Computed values

compound; symmetry; case; theory; remark; result; measured
Ga2InBSb3P; Cm; biaxially strained by +1% in the (010) plane; r²SCAN+D3(BJ)-ATM; -; "strain energy 1.831 meV atom⁻¹; mean in-plane stress σ∥ (positive = tensile) 1.118 GPa"; -
Cu2TeI6; R-3; -; optB88-vdW; without LO-TO splitting; maximum zone-center phonon frequency (no LO-TO splitting) 179 cm-1; -
TaNbCo6Al4; I4/mmm; -0.75% biaxial strain in the (001) plane; r2SCAN; -; V/N 12.0 A^3/atom; -
Ca4RbKCs2Sb4; I4mm; -1% [100] uniaxial strain; r2SCAN; -; static dielectric constant 11.0; -
ordered Rh3As1.5P0.5; Fmm2; -; vdW-DF-cx; doubtful: it includes the strain energy of another functional's geometry; alloy formation enthalpy from the P-4m2 parent compounds Rh3P2 and Rh3As2 -4.910 meV atom⁻¹; -
CdRbAsBr3Cl3; P1; -; PBEsol; -; "volumetric mass density 3.477 g/cm^3; mean distance to the closest neighbouring atom 2.643 Å; unit-cell parameter a 6.779 Å; unit-cell parameter b 6.779 Å; c lattice constant 7.399 Å; avg. NN distance at the As site (6 neighbors) 2.575 Å"; -
ordered Sn0.4375Ge0.375Si0.1875; Pm; -; HSE06; -; V/N 27.2 A^3/atom; -
Pd8Pt2NbTa; C2/m; -; CHGNet 0.3.0 (machine-learned potential); -; V/N 15.7 A^3/atom; -
Cs2TeO3; P321; -; AM05; -; calculated band gap 3.60 eV; -
SnGe3SeTe3; R3m; -; LDA; -; heat of formation -0.13 eV atom⁻¹; -
Cu4Ni; I4/m; -; BEEF-vdW; -; calculated band gap 0.00 eV; Cu0.8Ni0.2 (alloy): band gap 0 eV (metallic, no gap)
TlSiS3; P-31m; biaxially strained by +1.5% in the (0001) plane; r²SCAN+D3(BJ); -; calculated lowest direct band-gap energy E_dir 1.088 eV; -
InHf4MgN2; P-6m2; -; PET-MAD-S 1.6 (machine-learned potential); -; bulk modulus 118 GPa; -
LaAcCs2TeS3; Pm; -; r2SCAN; -; static dielectric constant 12.7; -
Cu2GaAlOSe3; P1; on the lattice of Cu2InAlOSe3; evGW0@r²SCAN; -; calculated lowest direct band-gap energy E_dir 1.308 eV; -
Mg2Rh; P-3m1; -; LDA; -; calculated band gap 0.00 eV; -